First-principles data

CuKH2 (I-42d), substitutional Zn on the Cu site, on 1 of 8 sublattice sites by MS1 (remark: doubtful) => ΔE_sub 1.69 eV
CuScSrSSe2 (110) surface (Cmcm), 11.2-Å-thick slab by MS-B86bl => electron affinity (EA) 3.23 eV
ZrYBa2O6 (C2/m) by hybrid DFT (HSE06) => average DOS within approximately ±0.4 eV of the Fermi level 0.702 states/eV per atom
ZnBeSeTe (R3m), substitutional Bi on the Se site, on 1 of 7 sublattice sites by PBEsol+U => theoretical largest energy gap near the Fermi level 1.023 eV
La2CrAl3 (P63/mmc), (10-10) surface, 14.8 Å film by DFT (r2SCAN) => average DOS within approximately ±0.2 eV of the Fermi level 0.559 states/eV per atom, electron spin polarization in an energy window around EF 13.25 %, maximum local spin moment 3.733 μB
Fe2CoNi2 (R-3m) by DFT (r2SCAN) => lattice constant a 2.510 Å, c lattice constant 30.65 Å, mass density 8.583 g/cm³, average nearest-neighbor distance 2.485 Å, shortest interatomic distance d_min 2.479 Å
GaKH2 (Cmcm) by PET-OMat-S (machine-learned potential) => E_f -0.23 eV/atom
FeHfScMg (110) surface (P4mm), 6.5-Å-thick slab by DFT (PBEsol) (remark: doubtful) => average DOS within approximately ±0.2 eV of the Fermi level 0.873 states/eV per atom
ZnIr2Sc4 (C2/m) by DFT (LDA) => theoretical band gap 0.00 eV
Ir3Ti2Zr3 (P6_3/mcm), neutral Ir vacancy defect, 32-site supercell by DFT (r2SCAN) => average DOS within approximately ±0.4 eV of the Fermi level 0.988 states/eV per atom
Zn3ZrY2 (10-10) surface (P-3m1), 12.6-Å-thick slab by HISS => average DOS within approximately ±0.2 eV of the Fermi level 0.634 states/eV per atom
RhV2C (P6_3/mmc) by PET-OMat-S (machine-learned potential) => elastic stiffness constant C44 71.50 GPa, Voigt-Reuss-Hill Poisson ratio ν_VRH 0.301, speed of sound (longitudinal, polycrystalline) 6.890 km s⁻¹, polycrystalline transverse sound velocity 3.675 km s⁻¹, Debye temperature ΘD from the average sound velocity 540.1 K
PtTiS4 (P-3m1), substitutional Ta on the Ti site, on 1 of 4 sublattice sites by rev-vdW-DF2 => average DOS within approximately ±0.4 eV of the Fermi level 0.294 states/eV per atom
Ga3InTeSe3 (P3m1), substitutional I on the Te site, on 1 of 4 sublattice sites by HSE06+D3(BJ) => theoretical largest energy gap near the Fermi level 1.120 eV, theoretical E_LUMO − E_HOMO 0.000 eV
B2 AlNi, substitutional Hf on the Al site, 3.12% Hf doping by DFT (PBEsol) => average DOS within approximately ±0.4 eV of the Fermi level 0.437 states/eV per atom
GeO2 (I4/m) by DFT (r2SCAN) => theoretical largest energy gap near the Fermi level 3.805 eV, theoretical E_LUMO − E_HOMO 3.805 eV; vs measured: GeO2 (rutile, P42/mnm): band gap 4.68 eV
Zn6Mg2S7Se (Cm), neutral S vacancy defect (site 4 of 7), 32 atoms per supercell, pure elements as reference by hybrid DFT (HSE06) (remark: doubtful: it includes the strain energy of another functional's geometry) => defect formation energy 4.05 eV
CaF2-type NiSi2, substitutional Mg on the Ni site, on 1 of 16 sublattice sites by SevenNet-0 (machine-learned potential) => ΔE_sub 2.77 eV
CdIn2O4 (I41/amd), Ag substituting for In, 1 in 8 by DFT (r2SCAN) => net spin magnetic moment per cell 1.999 μB, maximum local spin moment 0.705 μB
NiPdCo2 (P3m1) by MACE-MPA-0 (machine-learned potential) => E_f 0.06 eV/atom
GaAuSr4 (101) surface (P4/mmm), 11.1-Å-thick slab by DFT (PBEsol) => average DOS within approximately ±0.2 eV of the Fermi level 1.083 states/eV per atom
CsClF2 (C2/m), substitutional Br on the Cl site, on 1 of 8 sublattice sites by DFT (PBEsol) => theoretical largest energy gap near the Fermi level 3.499 eV, theoretical E_LUMO − E_HOMO 3.499 eV
Ga3NiMg2 (010) surface (Cmcm), 4.2-Å-thick slab by DFT (r2SCAN) => γ_surf 1.22 J/m2
MoO2 (Fm-3m), substitutional P on the O site, on 1 of 32 sublattice sites by DFT (LDA) (remark: doubtful: the moment doesn't fit the electron count, so bands are partly filled on this k-mesh) => net spin magnetic moment per cell 22.17 μB, maximum local spin moment 1.017 μB
ZnRhY, (10-10)-oriented film, slab thickness of about 12 Å, surface indexed in the ordered cell by BEEF-vdW => work function Φ 3.31 eV
Ga4TeSe2S (Pm) by PET-OMAD-S+D3(BJ) (machine-learned potential) => mean atomic volume 23.7 A^3/atom
MoTiB4 (P6/mmm), neutral Mo vacancy defect, 24-site supercell by DFT (r2SCAN) => average DOS within approximately ±0.4 eV of the Fermi level 0.275 states/eV per atom
GaInS2Se (Cm), substitutional As on the S site (next to 1 Ga and 2 In), on 1 of 12 sublattice sites by PBEsol+D3(BJ) (remark: doubtful: it includes the strain energy of another functional's geometry) => ΔE_sub 1.64 eV
CuAu-ordered CuInS2 (P-4m2), Ru substituting for In, 1 in 8 by DFT (r2SCAN) => theoretical E_LUMO − E_HOMO 0.000 eV
Ni2YbGe2 (I4/mmm), neutral interstitial B, 25-site supercell by r2SCAN+rVV10 (remark: doubtful: the average over energy may be far from the value at the Fermi level itself, and can even change the other way) => average DOS within approximately ±0.4 eV of the Fermi level 2.303 states/eV per atom
FeRb2Se2O6 (R-3m), substitutional Cu on the Fe site, on 1 of 4 sublattice sites by hybrid DFT (HSE06) => theoretical largest energy gap near the Fermi level 2.090 eV, theoretical E_LUMO − E_HOMO 1.836 eV, net spin magnetic moment per cell 13 μB, maximum local spin moment 3.656 μB
AlZn2Pt4La (R-3m), neutral Pt vacancy defect (4-fold site), 32 atoms per supercell, pure elements as reference by DFT (r2SCAN) => defect formation energy 1.24 eV